Computed values

Al2Pt (No. 225), free-standing (110) nanofilm (thickness 0.63 nm), number of atomic layers N = 3 by DFT-r2SCAN → relaxed d_1,2 (top layer = 1) 1.987 Å, relaxed d_2,3 (top layer = 1) 1.987 Å
Pt2Si (No. 139), free-standing (112) nanofilm (thickness 1.83 nm), number of atomic layers N = 9 by DFT-r2SCAN → relaxed d_1,2 (top layer = 1) 1.980 Å, relaxed d_2,3 (top layer = 1) 2.017 Å, relaxed d_3,4 (top layer = 1) 2.033 Å